Task: estimate the PBEsol result for Zr substituting for Ti in baddeleyite-type TiO2 (space group P21/c) (1 in 8) (remark: doubtful).
Answer: ΔE_sub -0.96 eV